First-principles data

* cubic ZnTe, F dopant on a Te site, charge state +1, off-center F, free-carrier scattering neglected, defect concentration 1×10²⁰ cm⁻³: r²SCAN + T-matrix and Boltzmann transport (remark: this method missed its lab check on dopants that give free carriers; the defect's scattering is probably a little low) 300 K lattice thermal conductivity with phonon MFPs boundary-limited to 20 nm 2.06 W m-1 K-1, 300 K lattice thermal conductivity with phonon MFPs boundary-limited to 100 nm 3.37 W m-1 K-1, 300 K lattice thermal conductivity with phonon MFPs boundary-limited to 1000 nm 5.18 W m-1 K-1
* sapphire (Al2O3), P in an interstitial position, q = -1, w/o free-carrier scattering, directional avg.: PBEsol (partly with r²SCAN force constants) + T-matrix and Boltzmann transport (remark: the same calculation in r2SCAN missed its lab check on dopants that give free carriers; the defect's scattering is probably a little low) lattice thermal conductivity at 300 K for a defect concentration of 1 × 10¹⁷ cm⁻³ 36.4 W m-1 K-1, lattice thermal conductivity at 300 K for a defect concentration of 1 × 10¹⁸ cm⁻³ 36.2 W m-1 K-1, lattice heat conductivity for 1 × 10¹⁹ defects per cubic centimeter at 300 K 33.8 W m-1 K-1, phononic thermal conductivity at 300 K with 1 × 10²⁰ defects per cubic centimeter 23.2 W m-1 K-1, lattice thermal conductivity at 300 K for a defect concentration of 1 × 10²¹ cm⁻³ 10.4 W m-1 K-1
* ZnInGaO4 (No. 160), Al in an interstitial position, ordered model, q = +3, n_def = 1×10²⁰ cm⁻³, without phonon-carrier scattering: PBEsol (partly with r²SCAN force constants) + T-matrix and Boltzmann transport (remark: the same calculation in r2SCAN missed its lab check on dopants that give free carriers; the defect's scattering is probably a little low; the real, disordered material conducts heat much less well) 300 K lattice thermal conductivity k⊥c 15.4 W m-1 K-1, κph(300 K) along c 11.4 W m-1 K-1
* 4H-SiC, Mn dopant on a Si site, 1×10²⁰ defects per cm³ on Si k sites of the 4H polytype, -1 charge state, 4 unpaired electrons each, excluding scattering by free carriers, orientationally averaged: PBEsol (partly with r²SCAN force constants) + T-matrix and Boltzmann transport (remark: the same calculation in r2SCAN missed its lab check on dopants that give free carriers; leaves out scattering by the defect's spin or reorientation; rough, as its electronic state depends on the k-points; rough, as an atom is too loosely held to be harmonic; sensitive to a small gap between the defect's levels) lattice thermal conductivity κL at 300 K in the mass-only approximation for defect scattering 284 W m-1 K-1
* zinc-blende AlP, Ni in an interstitial position, uncharged defects, concentration 1×10^20 cm^-3: PBEsol (partly with r²SCAN force constants) + T-matrix and Boltzmann transport (remark: the same calculation in r2SCAN missed its lab check) lattice thermal conductivity at 300 K with defect scattering from force-constant changes only (defect mass neglected) 66.4 W m-1 K-1
* periclase (MgO), Cu dopant on a Mg site, charge-neutral paramagnetic centers with 1 unpaired electron, N_def = 1×10^20 cm^-3: HSE06 (partly with r²SCAN force constants) + T-matrix and Boltzmann transport (remark: the same calculation in r2SCAN missed its lab check; leaves out scattering by the defect's spin or reorientation; from a small supercell, whose images affect the defect strongly) lattice thermal conductivity κL at 300 K in the mass-only approximation for defect scattering 47.0 W m-1 K-1, lattice thermal conductivity κL at 300 K including only the force-constant perturbation of the defect 48.1 W m-1 K-1
* ZB InAs, Cd dopant on an In site, 1×10²⁰ cm⁻³ of defects in the -1 charge state, neglecting phonon-carrier scattering: r²SCAN + T-matrix and Boltzmann transport (remark: this method missed its lab check on dopants that give free carriers; the defect's scattering is probably a little low; the host's gap nearly or wholly closes in this functional) lattice thermal conductivity κL at 300 K including only the force-constant perturbation of the defect 19.6 W m-1 K-1
* zinc-blende InP (F-43m), interstitial Na, charge +1, no free-carrier scattering, 1e20 defects/cm³: HSE06 (partly with r²SCAN force constants) + T-matrix and Boltzmann transport (remark: the same calculation in r2SCAN missed its lab check on dopants that give free carriers; the defect's scattering is probably a little low) 300 K lattice thermal conductivity with phonon MFPs boundary-limited to 20 nm 3.78 W m-1 K-1, 300 K lattice thermal conductivity with phonon MFPs boundary-limited to 100 nm 8.95 W m-1 K-1, 300 K lattice thermal conductivity with phonon MFPs boundary-limited to 1000 nm 21.2 W m-1 K-1
* wurtzite ZnO, N dopant on an O site, zero charge, 1 unpaired e⁻, directional avg.: PBEsol (partly with r²SCAN force constants) + T-matrix and Boltzmann transport (remark: the same calculation in r2SCAN missed its lab check; leaves out scattering by the defect's spin or reorientation; the change in the bonds probably reaches beyond the atoms calculated; sensitive to a small gap between the defect's levels) lattice thermal conductivity at 300 K for a defect concentration of 1 × 10¹⁷ cm⁻³ 46.4 W m-1 K-1, lattice thermal conductivity at 300 K for a defect concentration of 1 × 10¹⁸ cm⁻³ 46.3 W m-1 K-1, lattice heat conductivity for 1 × 10¹⁹ defects per cubic centimeter at 300 K 45.8 W m-1 K-1, phononic thermal conductivity at 300 K with 1 × 10²⁰ defects per cubic centimeter 41.5 W m-1 K-1, lattice thermal conductivity at 300 K for a defect concentration of 1 × 10²¹ cm⁻³ 25.0 W m-1 K-1
* wurtzite InN (No. 186), Ta dopant on an In site, 1×10²⁰ cm⁻³ of defects in the +2 charge state, neglecting phonon-carrier scattering: HSE06 (partly with r²SCAN force constants) + T-matrix and Boltzmann transport (remark: the same calculation in r2SCAN missed its lab check on dopants that give free carriers; the defect's scattering is probably a little low; from a small supercell, whose images affect the defect strongly) 300 K lattice thermal conductivity k⊥c 75.2 W m-1 K-1, κph(300 K) along c 77.7 W m-1 K-1
* C (No. 227), substitutional Te impurity, 1 × 10²⁰ cm⁻³ defects in the +1 charge state, 1 unpaired electron each, excluding scattering by free carriers: PBEsol (partly with r²SCAN force constants) + T-matrix and Boltzmann transport (remark: the same calculation in r2SCAN missed its lab check on dopants that give free carriers; leaves out scattering by the defect's spin or reorientation; from a small supercell, whose images affect the defect strongly) lattice thermal conductivity κL at 300 K in the mass-only approximation for defect scattering 521 W m-1 K-1, lattice thermal conductivity κL at 300 K including only the force-constant perturbation of the defect 460 W m-1 K-1
* zinc-blende GeSi (No. 216), S dopant on a Ge site, ordered structure, neutral charge state, defect concentration 1×10²⁰ cm⁻³: HSE06 (partly with r²SCAN force constants) + T-matrix and Boltzmann transport (remark: the same calculation in r2SCAN missed its lab check; rough, as its electronic state depends on the k-points; the real, disordered material conducts heat much less well; rough, as a distortion around the defect is nearly unstable; the force constants are rough) lattice thermal conductivity κL at 300 K in the mass-only approximation for defect scattering 99.6 W m-1 K-1, lattice thermal conductivity κL at 300 K including only the force-constant perturbation of the defect 23.2 W m-1 K-1
* bixbyite In2O3 (Ia-3), interstitial P, charge +5, no free-carrier scattering, 1e20 defects/cm³: r²SCAN + T-matrix and Boltzmann transport (remark: this method missed its lab check on dopants that give free carriers; the defect's scattering is probably a little low; rough, as an atom is too loosely held to be harmonic) lattice thermal conductivity at 300 K with defect scattering from force-constant changes only (defect mass neglected) 5.39 W m-1 K-1
* diamond-cubic Ge (No. 227), Cr in an interstitial position, net charge: +1, unpaired electrons: 5, free-carrier scattering omitted: r²SCAN + T-matrix and Boltzmann transport (remark: this method missed its lab check on dopants that give free carriers; leaves out scattering by the defect's spin or reorientation) lattice thermal conductivity at 300 K for a defect concentration of 1 × 10¹⁷ cm⁻³ 60.3 W m-1 K-1, lattice thermal conductivity at 300 K for a defect concentration of 1 × 10¹⁸ cm⁻³ 59.6 W m-1 K-1, lattice heat conductivity for 1 × 10¹⁹ defects per cubic centimeter at 300 K 54.6 W m-1 K-1, phononic thermal conductivity at 300 K with 1 × 10²⁰ defects per cubic centimeter 38.3 W m-1 K-1, lattice thermal conductivity at 300 K for a defect concentration of 1 × 10²¹ cm⁻³ 17.6 W m-1 K-1
* beta-Ga2O3 (No. 12), Cr dopant on a Ga site, octahedral Ga site, charge state +1, 2 unpaired electrons, no free-carrier scattering, 1×10²⁰ cm⁻³, direction-averaged: PBEsol (partly with r²SCAN force constants) + T-matrix and Boltzmann transport (remark: the same calculation in r2SCAN missed its lab check on dopants that give free carriers; the defect's scattering is probably a little low; leaves out scattering by the defect's spin or reorientation; the change in the bonds probably reaches beyond the atoms calculated; sensitive to a small gap between the defect's levels) 300 K lattice thermal conductivity with phonon MFPs boundary-limited to 20 nm 5.34 W m-1 K-1, 300 K lattice thermal conductivity with phonon MFPs boundary-limited to 100 nm 8.47 W m-1 K-1, 300 K lattice thermal conductivity with phonon MFPs boundary-limited to 1000 nm 12.7 W m-1 K-1
* wurtzite GaN (P63mc), Cu on Ga's site, neutral, 2 unpaired electrons, 1e20 defects/cm³: r²SCAN + T-matrix and Boltzmann transport (remark: this method missed its lab check; leaves out scattering by the defect's spin or reorientation; rough, as its electronic state depends on the k-points) 300 K lattice thermal conductivity k⊥c 114 W m-1 K-1, κph(300 K) along c 125 W m-1 K-1
* monoclinic HfO2, Fe dopant on a Hf site, q = -2, 4 unpaired e⁻, directional avg., excl. free-carrier scattering: r²SCAN + T-matrix and Boltzmann transport (remark: this method missed its lab check on dopants that give free carriers; the defect's scattering is probably a little low; leaves out scattering by the defect's spin or reorientation; the host's anharmonic force constants fit less well than usual) lattice thermal conductivity at 300 K for a defect concentration of 1 × 10¹⁷ cm⁻³ 13.0 W m-1 K-1, lattice thermal conductivity at 300 K for a defect concentration of 1 × 10¹⁸ cm⁻³ 13.0 W m-1 K-1, lattice heat conductivity for 1 × 10¹⁹ defects per cubic centimeter at 300 K 12.8 W m-1 K-1, phononic thermal conductivity at 300 K with 1 × 10²⁰ defects per cubic centimeter 11.2 W m-1 K-1, lattice thermal conductivity at 300 K for a defect concentration of 1 × 10²¹ cm⁻³ 6.38 W m-1 K-1
* AlSb (No. 216), Zr dopant on an Al site, 1×10²⁰ cm⁻³ of defects in the +1 charge state, neglecting phonon-carrier scattering: r²SCAN + T-matrix and Boltzmann transport (remark: this method missed its lab check on dopants that give free carriers; the defect's scattering is probably a little low) lattice thermal conductivity κL at 300 K including only the force-constant perturbation of the defect 24.4 W m-1 K-1
* diamond cubic Si (No. 227), Al in an interstitial position, 1 × 10²⁰ cm⁻³ defects in the +2 charge state, 1 unpaired electron each, excluding scattering by free carriers: PBEsol (partly with r²SCAN force constants) + T-matrix and Boltzmann transport (remark: the same calculation in r2SCAN missed its lab check on dopants that give free carriers; leaves out scattering by the defect's spin or reorientation) lattice thermal conductivity at 300 K with defect scattering from force-constant changes only (defect mass neglected) 105 W m-1 K-1
* zinc-blende GaAs (No. 216), B in an interstitial position, 1×10²⁰ cm⁻³ of defects in the -1 charge state, neglecting phonon-carrier scattering: r²SCAN + T-matrix and Boltzmann transport (remark: this method missed its lab check on dopants that give free carriers; the defect's scattering is probably a little low) 300 K lattice thermal conductivity with phonon MFPs boundary-limited to 20 nm 4.42 W m-1 K-1, 300 K lattice thermal conductivity with phonon MFPs boundary-limited to 100 nm 7.06 W m-1 K-1, 300 K lattice thermal conductivity with phonon MFPs boundary-limited to 1000 nm 10.3 W m-1 K-1